| Crystal | Space group | Theory | Result |
|---|---|---|---|
| monoclinic Rb3Pa2UAs6 (rubidium protactinium uranium arsenide) | C2/m | r2SCAN+rVV10 | volume 31 Å³ per atom |
| monoclinic K2NaCu2Br6 (potassium sodium copper bromide) | C2/m | HSE06 | theoretical gap of one spin 4.30 eV |
| tetragonal MgPd2Ga4 intermetallic | P4_2/mnm | r2SCAN | mean Bader charge (Mg) 1.57 e; mean Bader charge (Pd) -1.14 e; mean Bader charge (Ga) 0.18 e |
| triclinic C12H18N4O6U | P-1 | r2SCAN+rVV10 | electron density of states mass 34 m_e; effective density of conduction states at 300 K 4.9e+21 per cm³; distance to the next conduction band 0.04 eV; hole mass 14 m_e; hole density of states mass 12 m_e; effective density of valence states at 300 K 1e+21 per cm³ |
| monoclinic Sr2MnNpS6 (strontium manganese neptunium sulfide) | P2_1/c | r2SCAN | theoretical whole band gap of the insulating spin 1.97 eV |
| monoclinic C10H12IN5O3 | P2_1 | r2SCAN+rVV10 | nearest neighbours (C–I) 2.07 Å |
| cubic Rb4CdPu3O12 (rubidium cadmium plutonium oxide) | Im-3m | r2SCAN+U | field gradient Vzz (Rb) 1.86 ×10²¹ V/m²; field gradient's asymmetry (Rb) 0.18; quadrupole coupling size (Rb) 5.99 MHz; highest NQR line (Rb) 3.01 MHz; field gradient Vzz (Cd) 0.31 ×10²¹ V/m²; field gradient's asymmetry (Cd) 0.73 |
| monoclinic Bi3 Br1 Se4 | C2/m | r2SCAN+rVV10 | shear modulus 16.2 GPa; Young's modulus 42.1 GPa; Poisson ratio 0.30; density 7.37 g/cm³; hydrostatic bulk modulus 33.5 GPa; universal anisotropy index 0.74 |